optB86b-vdW on r2SCAN geometries run on N1 Ta1 (P-62m, No. 189), substitutional Bi on the N site, rich limits set by the pure elements or spontaneous vacancies, ignoring other compounds (remark: not checked against measurements; may not be converged with the cell's size) finished: dissolution energy of Bi from bulk Bi (Ta-rich) = 10.13 eV, dissolution energy of Bi from bulk Bi (N-rich) = 12.81 eV
rev-vdW-DF2 run on the reaction Si2Cl6* → SiCl2SiCl3* + Cl* on Si-terminated CoSi2(111) precovered with 3.4 acac per nm², 1.49 nm² cell, acac: acetylacetonate (remark: this method missed its lab check on clean surfaces' barriers; the layer has a lower arrangement that the search missed; counts from the reactant's rearranged layer; the top may be too high, as its layer is in a higher form than the reactant's; the barrier may be too low, as DFT didn't follow the whole path) finished: transition-state energy relative to the gas-phase reactant = 0.56 eV
PBEsol run on Ge impurity in the Σ5 (001) twist GB of fcc Cu, one solute atom per 0.64 nm² (remark: only its sign in r2SCAN was checked against measurements) finished: change in ideal work of separation per segregant atom, Rice-Wang thermodynamic model, segregant at its most favourable site on either fracture surface (negative if embrittling) = -0.41 eV
HSE06 run on wurtzite AlN (P63mc, No. 186), missing N atom next to substitutional Si on the Al site, charge -1, spin 1/2, about Cs symmetry, nucleus: N with 4 Al at 1.88 to 2.00 Å, 2.0 Å from the atom with the most spin, mean of 2 alike finished: ¹⁴N A-tensor eigenvalue of smallest magnitude = 16.7 MHz, nitrogen-14 hyperfine interaction tensor eigenvalue with the middle absolute value = 16.8 MHz, largest-magnitude principal value of the ¹⁴N hyperfine tensor = 20.9 MHz, part of the ¹⁴N hyperfine constant a_iso due to core-electron spin polarization = -0.94 MHz
optB88-vdW//rev-vdW-DF2 run on reaction Ru(C6H6)(chd)* → Ru(chd)* + C6H6* on Ru(10-15) precovered with 11.8 H per nm², 1.69 nm² cell, chd: 1,3-cyclohexadiene (remark: the same calculation in rev-vdW-DF2 missed its lab check on clean surfaces' barriers) finished: transition-state energy relative to the gas-phase reactant = -2.05 eV
r2SCAN with HSE06 band edges run on B-Nb2O5 (C2/c), Pt on Nb's site (remark: spin-orbit coupling matters here, and is left out; less sure for a partly filled d or f shell; a charge may not be stable; a lower state may be missing; the host's gap is unsure) finished: (2−/3−) CTL above the VBM = 3.85 eV, (2−/3−) CTL below the CBM = 0.21 eV
r2SCAN run on PbTe (Fm-3m), (111) surface, 18.9 Å slab, with a stepped cut in a cell of 4.62 × 8.00 Å, for the outermost Pb atom (remark: may depend on the slab's thickness) finished: q_Bader = 0.62 e, nearest Pb–Te separation = 2.956 Å
ωB97M-V/C-PCM//B3LYP-D4 run on silicon nitride wet-etch step in which aqueous HF with H3PO4 breaks the Si-N bond of the model cluster Si(NH2)3-N(SiH3)2, 3 further explicit waters, etchant at 1 mol/L, its parts already together, associative path (remark: this method missed its lab check) finished: Gibbs free energy of the fourth transition state (Si-F bond cleavage) relative to the separated reactants at 25 °C = -13.8 kJ/mol, free energy ΔG of the fourth reaction intermediate referenced to infinitely separated reactants (adduct, 25 °C) = -19.1 kJ/mol, ΔG of the fifth intermediate (adduct) vs. separated reactants at 25 °C = -43.4 kJ/mol, ΔG(INT6) vs. separated reactants (adduct, 25 °C) = -96.7 kJ/mol, Gibbs energy of the seventh transition state relative to the separated reactants, Si-O breaks, 25 °C = -20.4 kJ/mol, Gibbs free energy change ΔG from the free reactants to the 7th intermediate (adduct) at 25 °C = -44.2 kJ/mol